First-principles data

TiSnO4 (space group Pmma); PBE; ΔEf -2.14 eV/atom
Pb2SbNbO6 (space group Pmm2); r²SCAN; ΔEf -1.80 eV/atom
ordered Ge0.75Sn0.25Se0.5Te0.5 (space group Pmmm); PBEsol; ΔEf -0.17 eV/atom
GeZrO4 (space group Pmn2_1); SevenNet-l3i5 (machine-learned potential); ΔEf -2.39 eV/atom
PdNi3In2 (space group P-6m2); PET-OMat-S (machine-learned potential); ΔEf -0.11 eV/atom
In5GaAs6 (space group Cm); SCAN (remark: doubtful: it includes the strain energy of another functional's geometry); ΔEf -0.32 eV/atom
SrHg (space group Pm-3m); MACE-MPA-0 (machine-learned potential); ΔEf -0.53 eV/atom
ordered Hf0.4Zr0.6O2 (space group C2/m); MACE-MPA-0 (machine-learned potential); ΔEf -3.53 eV/atom
V2Te3 (space group R-3); PBE; ΔEf -0.31 eV/atom
HfMoN2 (space group P-3m1); PW91 (remark: doubtful: it includes the strain energy of another functional's geometry); ΔEf -0.84 eV/atom
MnPtS2 (space group P-3m1); LDA (remark: not the ground state); ΔEf -0.29 eV/atom
SnPdSe4 (space group P2/m); rev-vdW-DF2; ΔEf -0.33 eV/atom
Co5Ni2Cu (space group P3m1); PBEsol; ΔEf 0.02 eV/atom
ordered InP0.25As0.75 (space group Pmm2); r²SCAN (remark: doubtful: it includes the strain energy of another functional's geometry); ΔEf -0.38 eV/atom
Li2Cl3 (space group R-3c); SevenNet-l3i5 (machine-learned potential) (remark: doubtful: it relaxed to a cell whose proportions differ from the given one's by over 8%); ΔEf -1.30 eV/atom
ScFe5Sn2C2 (space group I4/mmm); r²SCAN (remark: not the ground state; doubtful: it includes the strain energy of another functional's geometry); ΔEf 0.06 eV/atom
willemite-II trisilicon tetranitride; revPBE+D3(BJ) (remark: doubtful: it includes the strain energy of another functional's geometry); ΔEf -1.13 eV/atom; vs experiment: Si3N4 (phase not stated): formation enthalpy -787.8 kJ/mol (298.15 K)
WC-type molybdenum mononitride (space group P-6m2); AM05 (remark: doubtful: it includes the strain energy of another functional's geometry); ΔEf -0.63 eV/atom; vs experiment: MoN (phase not stated): formation enthalpy -0.363 eV/atom
Ta2Nb4C3 (space group Cm); r²SCAN; ΔEf -0.66 eV/atom
ordered InAl0.5Ga0.5S3 (space group P-6m2); SevenNet-0 (machine-learned potential); ΔEf -0.62 eV/atom
GeGa2Sb2Se7 (space group P3m1); rVV10; ΔEf -0.30 eV/atom
scheelite-type silver(I) perrhenate; RPBE (remark: doubtful: it includes the strain energy of another functional's geometry); ΔEf -1.15 eV/atom; vs experiment: formation enthalpy -176 kcal/mol (298 K)
PbSi4C5 (space group R3m); PET-OMat-S (machine-learned potential); ΔEf 0.25 eV/atom
distrontium copper trioxide (space group Immm); PBE; ΔEf -2.08 eV/atom
AuCuIn (space group F-43m); r²SCAN (remark: doubtful: it includes the strain energy of another functional's geometry); ΔEf -0.04 eV/atom
dolomite-type BaB2TiO6; PBEsol; ΔEf -2.86 eV/atom
Cs2VPbBr6 (space group Fm-3m); PBE (remark: doubtful: it includes the strain energy of another functional's geometry); ΔEf -1.33 eV/atom
ordered Mg0.5Zn0.5O (space group Amm2); LDA (remark: doubtful: it includes the strain energy of another functional's geometry); ΔEf -2.41 eV/atom
iron palladium (space group R-3m); SCAN (remark: doubtful: it includes the strain energy of another functional's geometry); ΔEf -0.08 eV/atom
Ca3BiPAs2 (space group P-6m2); MACE-MPA-0 (machine-learned potential); ΔEf -0.55 eV/atom
Hf5SiN8 (space group I-4); PBE; ΔEf -1.38 eV/atom
Hf3TiGe4 (space group Cmmm); AM05; ΔEf -0.58 eV/atom